{"formula": "cotunnite-type BaI2(0 0 1)", "case": "21.1 Å film", "xc": "PBEsol", "VBM depth below vacuum [eV]": 5.6}